Calculations on LiCuP2 (No. 12) with r2SCAN-L yield an energy of formation of -0.2 eV per atom.
With MS0, we obtain for ordered In0.25Al0.75P0.5Sb0.25As0.25 (No. 38) an energy of formation of -0.4 eV per atom.
With PBEsol, we obtain for Pt2AgB (Cmmm) an energy of formation of 0.0 eV per atom.
With LDA, we obtain for KRbAuBr3I (No. 6) (remark: doubtful: it includes the strain energy of another functional's geometry) an energy of formation of -1.3 eV per atom.
Calculations on PtPdAgGa (P4mm) with r2SCAN+SOC (remark: doubtful: it includes the strain energy of another functional's geometry) yield an energy of formation of -0.4 eV per atom.
With LDA, we obtain for Ca2CuIn (No. 123) (remark: doubtful: it includes the strain energy of another functional's geometry) an energy of formation of -0.3 eV per atom.
With HSE06, we obtain for ordered Mg0.5Hg0.5O (No. 166) an energy of formation of -1.5 eV per atom.
Calculations on ordered Cd0.2Mg0.2Zn0.6S0.2Te0.8 (No. 8) with LDA (remark: doubtful: it includes the strain energy of another functional's geometry) yield an energy of formation of -0.5 eV per atom.
Calculations on BaLaPd2P2 (P-3m1) with PET-OMat-S (machine-learned potential) yield an energy of formation of -1.2 eV per atom.
With MS0, we obtain for YSi2TaSe8 (No. 119) an energy of formation of -0.6 eV per atom.
With HSE06, we obtain for CaY2Cu (No. 123) (remark: doubtful: it includes the strain energy of another functional's geometry) an energy of formation of -0.1 eV per atom.
With LDA, we obtain for ordered Zn0.5Cd0.5AlCl4 (No. 1) an energy of formation of -1.6 eV per atom.
Calculations on ZrAgZn2 (F-43m) with MACE-MPA-0 (machine-learned potential) yield an energy of formation of -0.1 eV per atom.
With LDA, we obtain for ordered Sn0.2Ge0.8 (No. 12) (remark: doubtful: it includes the strain energy of another functional's geometry) an energy of formation of 0.0 eV per atom.
Calculations on SrZn2Cl6 (No. 12) with r2SCAN yield an energy of formation of -1.8 eV per atom.
Calculations on ordered Mg0.5Zn0.5O (No. 123) with WC (remark: doubtful: it includes the strain energy of another functional's geometry) yield an energy of formation of -2.1 eV per atom.
Calculations on HfFe5 (No. 65) with revTPSS (remark: doubtful: it includes the strain energy of another functional's geometry) yield an energy of formation of 0.0 eV per atom.
Calculations on Pt5Au4 (No. 139) with HSE06 yield an energy of formation of 0.0 eV per atom.
With WC, we obtain for PdCuO2 (No. 166) an energy of formation of -0.5 eV per atom.
With PET-OMAD-S (machine-learned potential), we obtain for β-ZrSi (No. 63) an energy of formation of -1.0 eV per atom. Experimentally, ZrSi (phase not stated) has a formation enthalpy of -155 kJ/mol (298 K).
Calculations on MgCd2O3 (No. 9) with LDA (remark: doubtful: it includes the strain energy of another functional's geometry) yield an energy of formation of -1.6 eV per atom.
Calculations on HgPbSn2Te4 (No. 10) with BLYP (remark: doubtful: it includes the strain energy of another functional's geometry) yield an energy of formation of -0.2 eV per atom.
Calculations on NbPt2S6 (No. 12) with PBEsol (remark: doubtful: it includes the strain energy of another functional's geometry) yield an energy of formation of -0.6 eV per atom.
Calculations on CaSnS3 (Pnma) with PET-OMAD-S (machine-learned potential) yield an energy of formation of -1.1 eV per atom.
Calculations on Ag4Au2TaNbSe4S4 (Pmm2) with PET-MAD-S 1.6 (machine-learned potential) yield an energy of formation of -0.5 eV per atom.
Calculations on K2HfF4Cl2 (No. 12) with LDA (remark: doubtful: it includes the strain energy of another functional's geometry) yield an energy of formation of -3.2 eV per atom.
Calculations on ordered Sr0.5Ca0.5C2N2S2 (No. 5) with PET-OMAD-S (machine-learned potential) yield an energy of formation of -0.5 eV per atom.
With rSCAN, we obtain for TiRu2P2 (No. 139) an energy of formation of -0.7 eV per atom.
With HSE06, we obtain for Cs2KIrH6 (No. 225) an energy of formation of -0.4 eV per atom.
With HSE06, we obtain for Ba2Ag5SbSe5S (No. 8) (remark: doubtful: it includes the strain energy of another functional's geometry) an energy of formation of -0.8 eV per atom.
With GAM, we obtain for Ba2SrMg2As4 (No. 12) an energy of formation of -0.6 eV per atom.
With revTPSS, we obtain for InTaO4 (No. 65) an energy of formation of -2.3 eV per atom.